Calculated properties

Compound; Space group; Theory; Formation energy [eV/atom]
CaVO(AsO₄); P2₁, No. 4; r²SCAN; -2.36
RhPtZn₄Ge₂; P6̄m2, No. 187; r²SCAN; -0.31
MnFeAs4; P2/m; r²SCAN; -0.20
CsBSe₃; P2₁/c, No. 14; r2SCAN+rVV10; -0.71
ordered KI₀.₇₅Cl₀.₂₅; Cmmm, No. 65; r2SCAN+rVV10; -1.82
BaCe2O4; Pnma; r2SCAN+U; -3.55
LiBeB₁₄; Imma, No. 74; r²SCAN; -0.12
CaLaMgTaO₆; Pc, No. 7; r²SCAN; -3.40
CsAg₂LaBr₆; C2/m, No. 12; r2SCAN+rVV10; -1.43
Ag3HgF7; Cm; r²SCAN; -1.34
Mg₂NiPd; P4/mmm, No. 123; r²SCAN; -0.39
Ti₃NbN; Pm3̄m, No. 221; r²SCAN; -0.81